Calculated properties

LAK on r²SCAN geometries run on amorphous In-Ga-Zn oxide (In:Ga:Zn = 1:3:2), O atom (bonded to 1 In and 2 Ga at 1.86 to 2.22 Å), defect-free, quenched sample 4 (remark: such values missed their lab check; a learned potential made the glass) finished: ¹⁷O quadrupolar coupling constant C_Q = 5.34 MHz
HSE06 on r²SCAN geometries run on amorphous InGaZnO4 (cooled at 270 K/ps), O atom (bonded to 2 In and 1 Zn; 3.63 Å from the defect) at an O vacancy holding one H (charge +1; as H on metal; the missing O was bonded to 2 In and 1 Zn; nearest metals Zn at 1.9 Å, In at 2.1 Å, In at 2.3 Å, Ga at 3.2 Å and Ga at 3.3 Å) (remark: such values missed their lab check; a learned potential made the glass) finished: ¹⁷O quadrupolar coupling constant C_Q = 3.90 MHz
LAK on r²SCAN geometries run on amorphous In-Ga-Zn oxide (In:Ga:Zn = 1:2:1), O atom (bonded to 2 Ga and 1 Zn at 1.79 to 1.96 Å), defect-free, quenched sample 4 (remark: such values missed their lab check; a learned potential made the glass) finished: ¹⁷O quadrupolar coupling constant C_Q = 4.47 MHz
DFT (r2SCAN) run on amorphous In-Ga-Zn oxide (In:Ga:Zn = 1:1:2), O atom (bonded to 2 In and 1 Zn; 3.87 Å from the defect) at interstitial H (charge +1; as a hydroxyl; nearest metals Ga at 2.5 Å, Zn at 2.6 Å, Zn at 2.6 Å, Ga at 2.7 Å and In at 2.7 Å) (remark: such values missed their lab check; a learned potential made the glass) finished: ¹⁷O quadrupolar coupling constant C_Q = 5.41 MHz, EFG tensor asymmetry = 0.61
LAK on r²SCAN geometries run on amorphous InGaZnO_x (In/Ga/Zn molar ratio 3/1/1), O atom (bonded to 2 In and 1 Zn; 3.85 Å from the defect) at an O vacancy (charge +2; the missing O was bonded to 2 In and 2 Zn; nearest metals In at 2.0 Å, Zn at 2.3 Å, Zn at 2.3 Å, In at 3.0 Å and Zn at 3.4 Å) (remark: such values missed their lab check; a learned potential made the glass; includes a lasting rearrangement of the glass) finished: ¹⁷O quadrupolar coupling constant C_Q = 2.58 MHz
HSE06 on r²SCAN geometries run on amorphous ternary oxide containing gallium and zinc in a mole ratio of 1 to 1, O atom (bonded to 2 Ga and 1 Zn; 3.79 Å from the defect) at interstitial H (charge -1; as a hydroxyl; nearest metals Ga at 2.4 Å, Zn at 2.4 Å, Ga at 2.7 Å, Ga at 2.8 Å and Ga at 2.8 Å) (remark: such values missed their lab check; a learned potential made the glass; metals trap two of the electrons, and in HSE06 such forms are almost never as stable as charge +1; includes a lasting rearrangement of the glass) finished: ¹⁷O quadrupolar coupling constant C_Q = 5.67 MHz
DFT (r2SCAN) run on am-Ga2O3, O atom (bonded to 3 Ga at 1.86 to 1.89 Å), quenched structure 3, no defects (remark: such values missed their lab check; a learned potential made the glass) finished: ¹⁷O quadrupolar coupling constant C_Q = 5.40 MHz, EFG tensor asymmetry = 0.53
DFT (r2SCAN) run on amorphous ternary oxide containing indium and zinc in a mole ratio of 1 to 1, O atom (bonded to 4 In; 2.92 Å from the defect) at interstitial H (charge -1; as H on metal; nearest metals Zn at 1.7 Å, In at 1.8 Å, Zn at 2.5 Å, In at 2.8 Å and Zn at 3.3 Å) (remark: such values missed their lab check; a learned potential made the glass; usually not the lowest form at this charge) finished: ¹⁷O quadrupolar coupling constant C_Q = 2.02 MHz, EFG tensor asymmetry = 0.25
LAK on r²SCAN geometries run on amorphous ternary oxide containing indium and zinc in a mole ratio of 1 to 3, O atom (bonded to 4 Zn; 2.49 Å from the defect) at an O vacancy holding one H (charge +1; as H on metal; the missing O was bonded to 1 In and 3 Zn; nearest metals Zn at 1.9 Å, In at 2.1 Å, Zn at 2.3 Å, Zn at 2.8 Å and Zn at 3.2 Å) (remark: such values missed their lab check; a learned potential made the glass) finished: ¹⁷O quadrupolar coupling constant C_Q = 2.86 MHz
LAK on r²SCAN geometries run on amorphous InGaZnO_x (In/Ga/Zn molar ratio 10/1/1), O atom (bonded to 4 In; 3.75 Å from the defect) at an O vacancy (charge +2; the missing O was bonded to 4 In; nearest metals In at 2.3 Å, In at 2.4 Å, In at 2.4 Å, In at 2.8 Å and In at 3.4 Å) (remark: such values missed their lab check; a learned potential made the glass) finished: ¹⁷O quadrupolar coupling constant C_Q = 2.15 MHz
HSE06 on r²SCAN geometries run on amorphous In-Ga oxide (In:Ga = 2:1), O atom (bonded to 1 In and 2 Ga; to 2 In and 2 Ga without the defect; 3.77 Å from the defect) at interstitial H (charge +1; as a hydroxyl; nearest metals In at 2.4 Å, In at 2.6 Å, In at 2.7 Å, In at 2.7 Å and Ga at 2.9 Å) (remark: such values missed their lab check; a learned potential made the glass) finished: ¹⁷O quadrupolar coupling constant C_Q = 4.60 MHz
LAK on r²SCAN geometries run on amorphous In2O3, O atom (bonded to 3 In; 2.75 Å from the defect) at interstitial H (charge +1; as a hydroxyl; nearest metals In at 2.7 Å, In at 2.7 Å, In at 2.7 Å, In at 2.8 Å and In at 2.9 Å) (remark: such values missed their lab check; a learned potential made the glass) finished: ¹⁷O quadrupolar coupling constant C_Q = 2.27 MHz